Formula & Symmetry & System & Method & Remark & Result \\
\hline
amorphous InGaZnO4 (cooled at 3 K/ps) & - & Zn atom (bonded to 4 O; 2.63 Å from the defect) at interstitial H (charge -1; as H on metal; nearest metals Ga at 1.6 Å, In at 2.1 Å, Zn at 2.6 Å, Zn at 3.2 Å and Zn at 3.3 Å) & r²SCAN & such values missed their lab check; a learned potential made the glass; usually not the lowest form at this charge; includes a lasting rearrangement of the glass & ⁶⁷Zn NMR quadrupolar coupling parameter C_Q -22.7 MHz; quadrupole asymmetry parameter η 0.12 \\
bare Mo(110) & - & MoOCl4 adsorbed on a full inhibitor layer of (dimethylamino)trimethylsilane (bound by SiMe3(NMe2) → SiC5H14N* + ½ H2; 2.0 per nm²), less one molecule per cell,, 1.54 nm² cell & transition-state theory on rev-vdW-DF2//r2SCAN+rVV10 & not checked against measurements; with estimated vibrations & Arrhenius parameter E_a of molecular desorption at 400 °C 6.43 eV; log10 of the rate coefficient for molecular desorption in s⁻¹ at 250 °C -44.4; log10 of the rate coefficient for molecular desorption in s⁻¹ at 400 °C -30.6; log10 of the rate coefficient for molecular desorption in s⁻¹ at 550 °C -21.8 \\
monoclinic hafnium(IV) oxide & P2_1/c, monoclinic & selenium at the oxygen position, at the 4e position, surrounded by 3 hafnium and 1 oxygen atoms averaging 2.19 Å away & r2SCAN with HSE06 band edges & an unsure finite-size correction; the host's gap may be too narrow & trap level E_t − E_v (6+/4+) 0.61 eV; trap depth E_c − E_t (6+/4+) 5.07 eV; trap level E_t − E_v (4+/2+) 1.47 eV; trap depth E_c − E_t (4+/2+) 4.21 eV \\
orthorhombic iridium(IV) fluoride (IrF4) & Fdd2, orthorhombic & - & optB88-vdW//rev-vdW-DF2 & not checked against measurements; open d shells are described poorly without a U & formation enthalpy -1.52 eV atom⁻¹ \\
gas-phase reaction CoCl3 → CoCl2 + Cl & - & - & a collision-limit estimate on ωB97M-V//PBE0-D3(BJ) & not checked against measurements & log10 of the upper-bound first-order rate constant (s⁻¹) in the high-pressure limit at 200 °C -1.5; log10 of the upper-bound first-order rate constant (s⁻¹) in the high-pressure limit at 300 °C 1.5; log10 of the upper-bound first-order rate constant (s⁻¹) in the high-pressure limit at 400 °C 3.6 \\
amorphous 10:1:1 indium-gallium-zinc oxide & - & O atom (bonded to 3 In at 2.01 to 2.22 Å), defect-free quenched configuration #4 & LAK on r2SCAN geometries & such values missed their lab check; a learned potential made the glass & ¹⁷O quadrupolar coupling constant C_Q 3.50 MHz \\
otherwise H-terminated 4H-SiC(000-1) with bilayer steps & - & reaction C2H4(g) → C2H4* (addition to dangling bonds; one C atom bonds to each site) at an atom of a step's edge and a top atom bonded to it (bare Si and bare C), 2.62 nm² surface cell & r2SCAN+rVV10 & - & d(C–Si) at the TS (bond formed) 2.46 Å; R(C-C) in the transition-state geometry, new bond 2.77 Å; lower bound on the size of the imaginary frequency along the reaction coordinate at the TS 158 1/cm \\
zincblende Si0.5Ge0.5 & - & zinc at the silicon position, atomically ordered alloy, global-minimum geometry for each charge state q & HSE & not checked against measurements & elastic dipole P at charge -2, Fermi level at the valence band maximum, with P_ij = P δ_ij (positive for expansion of the host) 2.0 eV \\
α-quartz SiO2(10-10) with 7.6 vicinal silanols per nm² & - & etch step (*O)3Si(OH) + HF(g) + NH3(g) → (*O)2SiF(OH) + *OH + NH3(g) (HF breaking the Si-O back bond, with NH3 as the proton's relay), 1.31 nm² cell & HSE06-D3(BJ)//r2SCAN+rVV10 with a ωB97M-V cluster correction & not checked against measurements & total binding energy of the two coadsorbed reactants relative to the free molecules and surface (negative if bound) -1.21 eV; E(separated products) − E(separated reactants) 0.47 eV; reaction energy from separated reactants to adsorbed products -0.02 eV \\
O vacancy with 2 added H atoms near the amorphous HfO2/amorphous In2O3 interface & - & a-HfO2 side of interface 1, d = 5.4 Å & HISS & one site in one model; not checked against measurements & binding energy of 2 H relative to free atoms (positive = bound), in charge state +1 before and after 4.14 eV; binding energy of 2 H relative to free atoms (positive = bound), in charge state 0 before and after 5.74 eV \\
decomposition of surface-bound WCl5 to surface-bound WCl4 and chlorine adatom on W(110) & - & - & harmonic transition-state theory on rev-vdW-DF2 & this method missed its lab check on barriers; it probably has a faster way to split & log10 k_f(200 °C) in s⁻¹ 11.7; log10 k_f(300 °C) in s⁻¹ 11.9; log10 k_f(400 °C) in s⁻¹ 12.0; log10(k_rev/s⁻¹) at 300 °C, per site at unit coverages 4.5; log₁₀ of the surface reaction probability per collision from the gas phase at 300 °C 0.0 \\
bare RuAl(110) & - & surface Ru atom (bonded to 6 Al and 4 Ru, and to 2 O of the adsorbate; 0.1 Å above the adsorbate-free surface's top heavy atom) beside reacted O3 (split into 3 × O (on Al and Ru)), coverage 1.00 per nm² & PBEsol ΔSCF on r2SCAN+rVV10 geometries & its lab check passed, but had no case like this; other products may be lower & Ru 3d5/2 binding energy shift relative to the substrate peak 0.77 eV \\
a-Si3N4 with 4.3 NH2/nm² and 4.3 NH/nm² & - & reaction N-[C4H8O]* + Ru(EtCp)2 → N-Ru(EtCp)* + [C4H8O]EtCp* (Ru(EtCp)2 = bis(ethylcyclopentadienyl)ruthenium) at a full inhibitor layer of butanal (bound by butanal → C4H8O*; 0.9 per nm²), 1.16 nm² supercell, gas pressure 10 Pa & transition-state theory on optB88-vdW//r2SCAN+rVV10 & not checked against measurements; a structure isn't fully relaxed; from a constrained structure, not a true saddle; its edge-sharing tetrahedra may be unusually reactive; one patch of a glass that a learned potential made; the slab has a lower form; with estimated vibrations & log10 of the first-order rate constant for reaction of the adsorbed species, in s⁻¹, at 250 °C -40.5 \\
clean α-Al2O3(0001) & - & surface Al atom (bonded to 3 O, and to C of the adsorbate; 0.2 Å above the adsorbate-free surface's top heavy atom) beside intact adsorbed GaEt3, adsorption density 0.73 nm⁻² & r2SCAN ΔSCF on r2SCAN+rVV10 geometries & its lab check passed, but had no case like this; its calibration, in a metal, may not carry over; at best metastable, as a reacted form is lower & Al 2p3/2 core ionization energy (relative to the vacuum level of the surface with no adsorbate, calibrated using one experimental peak) 79.02 eV \\
monoclinic ZrO2 & P21/c & Ge on Zr's site next to a vacancy of O, charge 0, on the O site with 3 Zr at 2.05 to 2.16 Å, atom: O with 1 Ge at 1.97 Å and 2 Zr at 2.03 to 2.06 Å, 2.0 Å from the defect & HSE06 ΔSCF on r2SCAN geometries & such values missed their lab check & O 1s XPS chemical shift vs. the equivalent site in the defect-free crystal 0.13 eV; O 1s binding energy minus its site-averaged value in the defect-free lattice -0.12 eV \\
gaseous WBr & - & name: tungsten monobromide & ωB97M-V//ωB97X-D3(BJ) & not checked against measurements; includes a large, rough spin-orbit shift & ionization energy without geometry relaxation 7.96 eV; adiabatic ionisation energy 7.81 eV; EA_v 1.68 eV \\
aqueous [Sb(H2PO4)(OH)2(H2O)2] & - & roughly square pyramidal, singlet, ligand bound by 1 phosphoryl O, protonated at phosphoryl O ×2; ligand, in any protonation state: phosphate & B3LYP-D4/C-PCM with no outer waters & - & bond length from Sb to the ligand's phosphoryl O 2.138 Å; shortest Sb–O(hydroxo) bond distance 2.039 Å; greatest antimony–oxygen distance to coordinated OH⁻ 2.051 Å; shortest Sb–O(aqua) bond length 2.575 Å; longest Sb–OH2 bond length 2.750 Å \\
the reaction Ru(C6H6)(chd)* → Ru(C6H6)* + chd* on Ru(0001) precovered with 7.5 NH per nm² & - & 1.59 nm² cell, chd: 1,3-cyclohexadiene & RPBE//rev-vdW-DF2 & DFT didn't follow the whole path & E_TS − E(gas-phase reactant) 3.11 eV \\
the gas-phase ion-pair formation e⁻ + CH2FCN → CH2FC⁻ (as loosely held pieces) + N⁺ + e⁻ & - & parent molecule: fluoroacetonitrile & PBE0-D3(BJ)//ωB97X-D3(BJ) & not checked against measurements & thermochemical threshold E_th(0 K) 19.19 eV \\
gaseous TeH(CF3) & - & name: hydrido(trifluoromethyl)tellurium & r2SCAN-D4//ωB97X-D3(BJ) & not checked against measurements & ionization energy without geometry relaxation 9.26 eV; adiabatic ionisation energy 9.08 eV; EA (adiabatic) 0.82 eV; first VDE of the corresponding monoanion 1.87 eV \\
RhHg2 & P4/mmm & r2SCAN structure & r2SCAN + spin-orbit coupling + Boltzmann transport with a constant relaxation time & the same calculation in r2SCAN missed its lab check on Hall coefficients for a constant mean free path; a component's sign depends on the scattering that is assumed & low-field Hall coefficient R_0 for H ∥ a at T = 295 K -1.29 ×10⁻¹⁰ m³/C; initial slope dρ_H/dB of the ordinary Hall resistivity at 295 K for B ∥ c (negative if electron-like) -0.500 ×10⁻¹⁰ m³/C; orientation-averaged normal Hall coefficient at 295 K (low field, negative for n-type conduction) -1.03 ×10⁻¹⁰ m³/C \\
diamond cubic Si & Fd-3m & N on Si's site next to a vacancy of Si, charge 0, spin 1/2, about Cs symmetry, nucleus: Si with 4 Si at 2.35 to 2.37 Å, 3.82 Å from the atom with the most spin, mean of 2 alike & HSE & - & N↑ − N↓ in the atom's Voronoi cell 0.036 electrons; PAW-sphere s spin population of the atom 0.003 electrons; local p-channel spin population (PAW-sphere projection) 0.013 electrons; d-orbital spin population in the atom's PAW sphere 0.001 electrons \\
am-In2O3 & - & In atom (bonded to 5 O; 2.71 Å from the defect) at an O vacancy (charge 0; the missing O was bonded to 4 In; nearest metals In at 1.6 Å, In at 2.1 Å, In at 2.1 Å and In at 2.7 Å) & r²SCAN & such values missed their lab check, which had only other elements; a learned potential made the glass; it may ionize in a larger cell & ¹¹⁵In C_Q 342 MHz; quadrupole asymmetry parameter η 0.29 \\
cubic zirconium(III) nitride (ZrN) & Fm-3m, cubic & neutral nitrogen vacancy, chemical potentials bounded by the elemental phases or spontaneous vacancy formation, competing compounds not considered & RPBE on r2SCAN geometries & not checked against measurements & formation energy in the Zr-rich limit 0.00 eV; formation energy in the N-rich limit 1.97 eV \\